Computed values

* Ruddlesden-Popper Sr5Ti4O13 with 4 Pb for Sr in 2 formula units, lowest arrangement found, stress-free, space group P-1, the ideal Ruddlesden-Popper cell's axes a ≤ b: PBEsol on r²SCAN+rVV10 geometries (remark: not checked against measurements) average a-axis dynamical effective charge of lead 3.77 e, site-averaged b-axis Born effective charge of lead 2.99 e, avg. Pb Born effective charge (BEC, cc component) 3.20 e, average a-axis dynamical effective charge of strontium 2.56 e, site-averaged b-axis Born effective charge of strontium 2.58 e, avg. Sr Born effective charge (BEC, cc component) 2.74 e